Within ωB97M-V/SMD//B3LYP-D4 with no outer waters, aqueous [Zn(C6H5O)(H2O)5]⁺ (octahedral, singlet, ligand bound by 1 phenolic O; ligand, in any protonation state: phenolate) is found to have a Wiberg bond order from Zn to the ligand's phenolic O of 0.17 and a WBI(Zn–OH₂) of 0.10.